Calculated properties

Pca2₁ ZrO₂ with Sc on 12.5% and Nb on 12.5% of the cation sites (stress-free, one quasi-random Zr24Sc4Nb4O64 cell, uniform polarization reversal through the tetragonal structure) was studied in r2SCAN+rVV10, where its VTS per cation equals 33.56 Å^3 and its theoretical band gap (at the transition state) equals 3.65 eV.